Computed values

With optB88-vdW, we obtain for an arsenic dopant on a nitrogen site (AsN) (site 1 of 2) in β-Cr2N (P-31m, #162) (doped with 11.1% arsenic) a density of states within about 0.4 eV of the Fermi energy of 0.952 states/eV per atom.
With optPBE-vdW, we obtain for Sr substituting for Ca in Ca2PdZn4Si3 (P-4m2) (1 in 8) a density of states within about 0.4 eV of the Fermi energy of 0.328 states/eV per atom.
With r2SCAN+rVV10, we obtain for a sodium dopant on a titanium site (NaTi) in B2 RuTi (1/16 substitution) a density of states within about 0.4 eV of the Fermi energy of 0.289 states/eV per atom.
Calculations on the (10-10) surface of AgSc6Te2 (P-62m, #189) (thickness t = 6.7 Å) with rev-vdW-DF2 yield a density of states within about 0.2 eV of the Fermi energy of 1.552 states/eV per atom.
Calculations on a neutral indium-on-scandium antisite (InSc) in CHfInSc2 (P4/mmm, #123) (supercell size: 30 atoms, reference: pure elements) with PET-OMAD-S (machine-learned potential) yield a formation energy E_f of 2.33 eV.
Calculations on the (001) surface of GeScZr (P4/nmm, #129) (thickness t = 22.5 Å) with r2SCAN yield an average nearest-neighbour interatomic distance of 2.856 Å, a film thickness measured between the outermost atomic centers of 20.17 Å and a minimum interatomic distance of 2.807 Å.
With r2SCAN, we obtain for the neutral platinum self-interstitial (Pt_i) in Cu2LaPt3 (P6/mmm, #191) (supercell size: 36 atoms, reference: pure elements) a formation energy E_f of 0.93 eV.
Calculations on Te substituting for Br (2-fold site) in InCdBr3 (Pnma) (1 in 24) with r2SCAN+rVV10 yield a total spin magnetic moment of the cell of 1 μB and a largest on-site spin moment of 0.266 μB.
With r2SCAN, we obtain for a selenium dopant on a sulfur site (Se_S) (4-fold site) in S3TiV (P21/m, #11) (1/18 substitution) a density of states within about 0.4 eV of the Fermi energy of 0.638 states/eV per atom.
Calculations on SnGe5Si2 (Pmm2) with LAK yield a calculated largest spacing between adjacent energy levels near the Fermi level of 0.551 eV and a calculated E_LUMO − E_HOMO of 0.551 eV.
Calculations on a neutral C interstitial in Zr4CO (P2/m) (24-atom cell, from the pure elements) with r2SCAN-L (remark: doubtful: it includes the strain energy of another functional's geometry) yield a formation energy E_f of -2.00 eV.
With PBEsol+DMFT, we obtain for L21 Co2FeGe a largest paramagnetic-state d-shell local moment at long times of 2.539 μB and a largest unscreened (instantaneous) d-shell local moment of 2.735 μB.
With r2SCAN, we obtain for a neutral Cd vacancy (next to 4 Se) in Cd4Se3Te (Amm2) (32-atom cell) (remark: doubtful: the moment doesn't fit the electron count, so bands are partly filled on this k-mesh) a calculated largest spacing between adjacent energy levels near the Fermi level of 1.081 eV and a calculated E_LUMO − E_HOMO of 0.000 eV.
Calculations on a (111) thin film of BNi6Y2 (thickness t ≈ 9 Å (ordered-cell indices)) with PBEsol yield a density of states within about 0.2 eV of the Fermi energy of 0.525 states/eV per atom.
Calculations on a silver dopant on a germanium site (AgGe) (6-fold site) in Al6Ge5 (R-3c, #167) (1/20 substitution) with PET-OMAD-S (machine-learned potential) yield a ΔE_sub of 0.84 eV.
Calculations on AgAu5Zn3Ga6 (C2/m) (far pair) with HSE06 yield a density of states within about 0.4 eV of the Fermi energy of 0.315 states/eV per atom.
Calculations on the (11-20) surface of Cd5S3Te2 (R3m, #160) (thickness t = 8.6 Å) with r2SCAN yield a calculated direct gap E_g,dir of 1.790 eV.
With TM, we obtain for a (110) film of Fr2Se (about 15 Å thick, with K for the outermost Fr) an E_vac − E_CBM of 2.45 eV.
With PBEsol, we obtain for a neutral arsenic-on-carbon antisite (AsC) (next to 6 Zr) in AsCNbZr (P-3m1, #164) (supercell size: 32 atoms, reference: pure elements) a formation energy E_f of 1.76 eV.
Calculations on a lead dopant on an indium site (PbIn) (site 3 of 6) in AsIn6Sb5 (P1, #1) (1/18 substitution) with PBEsol (remark: doubtful) yield a ΔE_sub of 0.73 eV.
Calculations on a (110) thin film of MoNbW (t_film ≈ 8 Å, surface ∥ parent {10-10}_hex, Co replacing the outermost W) with HSE06 yield a work function φ of 3.68 eV.
Calculations on the (110) surface of HfMgPdZr (P4mm, #99) (thickness t = 11.5 Å) with HISS yield a calculated bandgap of 0.00 eV.
With r2SCAN+rVV10, we obtain for Sc2MnNiO6 (P21/c) (remark: not the ground state) a largest on-site spin moment of 2.662 μB.
With HSE06, we obtain for Pd8Si2S (C2/m) (remark: doubtful: it includes the strain energy of another functional's geometry) a formation enthalpy of -0.62 eV/atom.